[r²SCAN] HfGeTi2O8 (P2), +2.4% biaxial strain in the (001) plane, other dimensions held: calculated minimum vertical band gap = 3.035 eV
[PBEsol+D3] cadmium diphosphide (P43212), on the lattice of ZnP2: calculated minimum vertical band gap = 1.336 eV
[PBE+D3] AlBNP (P-6m2), +2% biaxial strain in the (0001) plane, other dimensions held: calculated minimum vertical band gap = 0.616 eV
[PBE0] zinc-blende scandium(III) nitride: calculated minimum vertical band gap = 4.355 eV [experiment: ScN (rock-salt, Fm-3m): smallest direct gap 2.1 eV]